Calculated properties

Within optB88-vdW on rev-vdW-DF2 geometries, an ordered monolayer of the alcohol C4H10O (R-OH → RO* + ½ H2, R = butyl) on pristine (111) facet of Cu (packing density 3.64 molecules/nm², 1 per supercell) (remark: not checked against measurements) is found to have a reaction energy per molecule (from the uncoated surface and the gas, negative if favourable) of -0.68 eV.